At the r²SCAN level, Na2 O7 Si2 Zn2 (space group Ama2, No. 40) (600 K) shows a frequency at which the normalised accumulated lattice thermal conductivity for 100 nm crystallites reaches 50% of 62 cm-1 and a frequency at which the normalised accumulated lattice thermal conductivity for 100 nm crystallites reaches 90% of 166 cm-1.
According to r²SCAN, Ca3 Ir1 N3 (space group Cmcm, No. 63) (600 K) has a frequency at which the normalised accumulated lattice thermal conductivity for 100 nm crystallites reaches 50% of 73 cm-1 and a frequency at which the normalised accumulated lattice thermal conductivity for 100 nm crystallites reaches 90% of 233 cm-1.
At the r²SCAN level, Gd2 Hf1 O5 (space group Pnma, No. 62) (600 K) shows a frequency at which the normalised accumulated lattice thermal conductivity for 100 nm crystallites reaches 50% of 61 cm-1 and a frequency at which the normalised accumulated lattice thermal conductivity for 100 nm crystallites reaches 90% of 186 cm-1.
According to r²SCAN+U, Fe2 O5 Te1 (space group P2_1/c, No. 14) (600 K) has a frequency at which the normalised accumulated lattice thermal conductivity for 100 nm crystallites reaches 50% of 59 cm-1 and a frequency at which the normalised accumulated lattice thermal conductivity for 100 nm crystallites reaches 90% of 249 cm-1.
At the r²SCAN+rVV10 level, Mo2 Se3 Te1 (space group P3m1, No. 156) (600 K) shows a frequency at which the normalised accumulated lattice thermal conductivity for 100 nm crystallites reaches 50% of 76 cm-1 and a frequency at which the normalised accumulated lattice thermal conductivity for 100 nm crystallites reaches 90% of 129 cm-1.
According to r²SCAN, B2 Cl1 La1 O4 (space group P-1, No. 2) (300 K) has a frequency at which the normalised accumulated lattice thermal conductivity for 100 nm crystallites reaches 50% of 187 cm-1 and a frequency at which the normalised accumulated lattice thermal conductivity for 100 nm crystallites reaches 90% of 790 cm-1.
According to r²SCAN, CuPtRhS4 (space group Imma) (at 600 K) has a frequency at which the normalised accumulated lattice thermal conductivity for 100 nm crystallites reaches 50% of 69 cm-1 and a frequency at which the normalised accumulated lattice thermal conductivity for 100 nm crystallites reaches 90% of 145 cm-1.
At the r²SCAN level, C1 Se1 Y2 (space group R-3m, No. 166) (300 K) shows a frequency at which the normalised accumulated lattice thermal conductivity for 100 nm crystallites reaches 50% of 112 cm-1 and a frequency at which the normalised accumulated lattice thermal conductivity for 100 nm crystallites reaches 90% of 181 cm-1.
According to r²SCAN+U, Fe1 Na1 O4 P1 (space group Pnma, No. 62) (300 K) has a frequency at which the normalised accumulated lattice thermal conductivity for 100 nm crystallites reaches 50% of 88 cm-1 and a frequency at which the normalised accumulated lattice thermal conductivity for 100 nm crystallites reaches 90% of 260 cm-1.
At the r²SCAN+rVV10 level, Mg1 Mn3 Te4 (space group P-4m2, No. 115) (300 K) shows a frequency at which the normalised accumulated lattice thermal conductivity for 100 nm crystallites reaches 50% of 39 cm-1 and a frequency at which the normalised accumulated lattice thermal conductivity for 100 nm crystallites reaches 90% of 80 cm-1.
At the r²SCAN level, Ho1 Na1 S2 (space group R-3m, No. 166) (600 K) shows a frequency at which the normalised accumulated lattice thermal conductivity for 100 nm crystallites reaches 50% of 75 cm-1 and a frequency at which the normalised accumulated lattice thermal conductivity for 100 nm crystallites reaches 90% of 144 cm-1.
At the r²SCAN+rVV10 level, Cs1 Se3 Tb1 Zn1 (space group Cmcm, No. 63) (300 K) shows a frequency at which the normalised accumulated lattice thermal conductivity for 100 nm crystallites reaches 50% of 46 cm-1 and a frequency at which the normalised accumulated lattice thermal conductivity for 100 nm crystallites reaches 90% of 137 cm-1.